Calculated properties

Measurements on Co2SiO4 (Pnma) find an ordered moment of 3.3 μB (orthorhombic, for Co, 4.2 K). optB88-vdW predicts that Co2SiO4 (Pnma, no. 62) has a Co spin magnetic moment m_s of 2.44 μ_B.

vdW-DF-cx gives CoGa3 (P42/mnm, no. 136) a Co spin magnetic moment m_s of 0.00 μ_B.

Experimentally, CoPt3 (Pm-3m) has an ordered moment of 1.64 μB (Cu3Au type, for Co, atomically ordered) and an ordered moment of 0.26 μB (L1_2 ordered, for Pt, bulk, chemically ordered, polarized neutron scattering). r2SCAN0 predicts that CoPt3 (Pm-3m) has a Co spin magnetic moment m_s of 2.58 μ_B and a Pt spin magnetic moment m_s of 0.46 μ_B.

revPBE+D3 predicts that CoGa2O4 (Imma) (remark: D3 may have made this false) has a Co spin magnetic moment m_s of 2.46 μ_B.